HfNi2Si2 (I4/mmm, tetragonal); rSCAN; average volume per atom 13.3 Å^3/atom